Calculated properties

| Crystal | Symmetry | Case | Method | Remark | Result |
|---|---|---|---|---|---|
| Pb2SiGe3 | Cm | +1.2% uniaxial strain along [001] | DFT (PBEsol) | - | density of states within about 0.2 eV of the Fermi level 0.109 states/eV per atom; energy relative to the unstrained cell 0.598 meV/atom; uniaxial stress, positive in tension 0.597 GPa |
| Mo3Al5 | P4/mmm | +3% shear strain between [110] and [001] | DFT (PBEsol) | - | density of states within about 0.2 eV of the Fermi level 0.693 states/eV per atom |
| Ta3W4Ag | Pm | - | PW91 | - | density of states within about 0.2 eV of the Fermi level 0.721 states/eV per atom |
| CoNiSi2 | Pmn2_1 | +2% biaxial strain parallel to (001) | DFT (PBEsol) | - | density of states within about 0.2 eV of the Fermi level 0.335 states/eV per atom; energy relative to the unstrained cell 9.262 meV/atom; mean in-plane stress, positive in tension 6.349 GPa |
| V3Fe | Fm-3m | using the V3Mo cell parameters | DFT (PBEsol) | - | density of states within about 0.2 eV of the Fermi level 0.816 states/eV per atom; mean Fermi velocity 3.322 10⁵ m/s; largest spin moment on one atom 0.001 μB |
| NiSi2 | Fm-3m | uniaxially strained by +2% along [111], zero transverse strain | DFT (LDA) | - | density of states within about 0.2 eV of the Fermi level 0.293 states/eV per atom; mean Fermi velocity 6.715 10⁵ m/s; energy relative to the unstrained cell 4.623 meV/atom; uniaxial stress, positive in tension 5.450 GPa |
| Pd3Ag3Sn2 | Pmm2 | under +2.25% shear between [010] and [100] | DFT (PBE) | - | density of states within about 0.2 eV of the Fermi level 0.404 states/eV per atom; energy relative to the unstrained cell 0.657 meV/atom; shear stress 0.555 GPa |
| TiN | - | (110) in-plane biaxial strain of +1.5%, no out-of-plane cell relaxation | DFT (PBE) | - | density of states within about 0.2 eV of the Fermi level 0.446 states/eV per atom; mean Fermi velocity 6.731 10⁵ m/s; energy relative to the unstrained cell 8.533 meV/atom; mean in-plane stress, positive in tension 9.370 GPa |
| hexagonal YSi2 | - | using the YGa2 cell parameters | LDA+SOC | - | density of states within about 0.2 eV of the Fermi level 0.591 states/eV per atom; mean Fermi velocity 6.878 10⁵ m/s |
| FeCo2NiB4 | Pm | at 4 GPa | DFT (LDA) | doubtful | density of states within about 0.2 eV of the Fermi level 0.291 states/eV per atom |
| Mn3PtAu2Sb3 | P3m1 | - | LDA (VWN) | - | density of states within about 0.2 eV of the Fermi level 0.371 states/eV per atom; spin polarisation near the Fermi level -11.12 %; largest spin moment on one atom 3.969 μB |
| Mn4HgPb | P-6m2 | +1.2% biaxial strain parallel to (10-10) | DFT (LDA) | - | density of states within about 0.2 eV of the Fermi level 1.003 states/eV per atom; spin polarisation near the Fermi level 17.90 %; largest spin moment on one atom 3.201 μB |
| Pt2Ni2GeSi3 | Pm | +1.6% biaxial strain parallel to (001) | DFT (PBEsol) | - | density of states within about 0.2 eV of the Fermi level 0.232 states/eV per atom; energy relative to the unstrained cell 5.803 meV/atom; mean in-plane stress, positive in tension 4.173 GPa |
| CaNbO2S | P4/mmm | - | LAK | - | density of states within about 0.2 eV of the Fermi level 0.313 states/eV per atom |
| SiC | I-4m2 | -1% biaxial strain parallel to (001) | DFT (PBEsol) | - | density of states within about 0.2 eV of the Fermi level 0.197 states/eV per atom; mean in-plane stress, positive in tension -3.046 GPa |
| MoCoSi | F-43m | - | DFT (r2SCAN) | - | density of states within about 0.2 eV of the Fermi level 1.021 states/eV per atom; mean Fermi velocity 1.919 10⁵ m/s; spin polarisation near the Fermi level 86.72 %; largest spin moment on one atom 0.502 μB |
| ZrCr2N3 | I4/mmm | - | DFT (r2SCAN) | not the ground state | density of states within about 0.2 eV of the Fermi level 0.230 states/eV per atom; spin polarisation near the Fermi level 8.43 %; largest spin moment on one atom 2.419 μB |
| Cd4S2SeTe | P4mm | - | DFT (LDA) | - | density of states within about 0.2 eV of the Fermi level 0.129 states/eV per atom |
| ZrVC2 | R-3m | -2.4% axial strain in the [11-20] direction | DFT (PBE) | - | density of states within about 0.2 eV of the Fermi level 0.447 states/eV per atom; mean Fermi velocity 3.974 10⁵ m/s; energy relative to the unstrained cell 8.562 meV/atom; uniaxial stress, positive in tension -10.46 GPa |
| NdAuSn | P6_3mc | - | DFT (PBE) | - | density of states within about 0.2 eV of the Fermi level 3.330 states/eV per atom; spin polarisation near the Fermi level 85.46 %; largest spin moment on one atom 3.576 μB |
| B2 RuGa | - | - | DFT (r2SCAN) | - | density of states within about 0.2 eV of the Fermi level 0.852 states/eV per atom; mean Fermi velocity 4.972 10⁵ m/s; Drude plasma energy (mean over directions) 7.584 eV; resistivity times mean free path, ρλ (mean over directions) 5.850 10⁻¹⁶ Ω m² |
| MgZnGeSb2 | P-6m2 | at a pressure of 0.5 GPa | WC | - | density of states within about 0.2 eV of the Fermi level 0.360 states/eV per atom |
| rutile TaO2 | P42/mnm | at 9 GPa | rSCAN | - | density of states within about 0.2 eV of the Fermi level 0.358 states/eV per atom |
| NiW | P4/mmm | - | DFT (PBEsol) | - | density of states within about 0.2 eV of the Fermi level 0.907 states/eV per atom; mean Fermi velocity 4.214 10⁵ m/s; shear modulus (Hill average) 112.5 GPa; Young's modulus (Hill average) 298.3 GPa; elastic constant C11 522.5 GPa; elastic constant C12 131.9 GPa |